DFT results

| Compound | Symmetry | System | Theory | Remark | Result |
|---|---|---|---|---|---|
| Ta3Ru4Al | R-3m | (11-20) surface, 6.6 Å film | r2SCAN+rVV10 | doubtful: it includes the strain energy of another functional's geometry | E_surf 2.75 J/m² |
| Ba2GeO2Te2 | P21/m | - | DFT (PBEsol) | doubtful | harmonic average of the effective mass of holes over crystal directions 0.744 m₀ |
| LiRuPb2O6 | P21/c | Cl_O center (site 3 of 3), 1-in-24 replacement | HISS | - | net magnetic moment of the simulation cell (spin only) 5.146 μB; maximum site-projected spin moment 1.708 μB |
| Sc5Co2As | Fmmm | - | DFT (r2SCAN) | - | a-axis lattice constant 9.449 angstrom; unit-cell edge length b 9.452 angstrom; lattice parameter c 13.27 angstrom |
| Pt2CuIn | I4/mmm | V_In^× center, 32-atom supercell | DFT (PBEsol) | - | density of electronic states g(E) within roughly 0.4 eV on either side of the Fermi level 0.356 states/eV per atom |
| Ca2GaGeAs | P21/m | P_Ge center, 1-in-6 replacement | DFT (PBEsol) | doubtful: it relaxed to a cell whose proportions differ from the given one's by over 8% | substitutional energy -0.39 eV |
| TaAl2 | Pnma | - | r2SCAN+D3(BJ)-ATM | - | density of electronic states g(E) within roughly 0.4 eV on either side of the Fermi level 0.369 states/eV per atom |
| ZnIn2GeN4(100) surface | I-42m | 9.5 Å thick film | DFT (PBEsol) | - | WF 5.69 eV |